Simulation summary

initial complex formed between In(CH3)3 and CH3CH2OH in the gas phase before protolytic cleavage to In(CH3CH2O)(CH3)2 and CH4, in the singlet electronic state / ωB97X-D3(BJ) / entropy relative to the separated reactants at 298 K and 1 bar -160.9 J/(mol K) / sum of Hirshfeld atomic charges Σq over the fragment from reactant 1 -0.20 e